hybrid DFT (HSE06) predicts that Gd incorporated on the Ba sublattice in scheelite-type barium tungstate (on 1 of 4 sublattice sites) (remark: doubtful: it includes the strain energy of another functional's geometry) has a substitution energy E_sub of 1.34 eV.
SevenNet-l3i5 (machine-learned potential) gives C incorporated on the N sublattice (next to 4 Al) in Ga₂Al₃N₄P (I4̄m2, #119) (on 1 of 20 sublattice sites) a substitution energy E_sub of 2.89 eV.
r²SCAN+SOC gives Sn substituting for Pb in La2Pd2Pb (P4/mbm) (1 in 6) (remark: doubtful: it includes the strain energy of another functional's geometry) a substitution energy E_sub of -0.20 eV.
DFT (r2SCAN) predicts that Se incorporated on the Te sublattice (5-fold site) in a sheet of InSbTe₂ (on 1 of 16 sublattice sites) (remark: doubtful: it includes the strain energy of another functional's geometry) has a substitution energy E_sub of -0.29 eV.